diamond cubic Si (Fd-3m), substitutional In next to F at an interstitial site, in its lowest form at each charge | DD-r2SCAN | lowest principal value of the elastic dipole (positive if it expands the crystal) (charge 0) 10.7 eV | middle principal value of the elastic dipole (positive if it expands the crystal) (charge 0) 12.1 eV | highest principal value of the elastic dipole (positive if it expands the crystal) (charge 0) 20.2 eV
sapphire (Al2O3), C atom occupying an O lattice site next to an O vacancy defect, in the lowest form on its migration path | GGA-PBEsol (remark: a rival form or path lies close; not checked against measurements) | lowest principal value of the elastic dipole (positive if it expands the crystal) (charge 0) 2.0 eV | middle principal value of the elastic dipole (positive if it expands the crystal) (charge 0) 16.4 eV | highest principal value of the elastic dipole (positive if it expands the crystal) (charge 0) 17.0 eV